Task: estimate the r²SCAN result for CaLaCo [Cmcm].
Answer: magnetic moment 0.00 μ_B/atom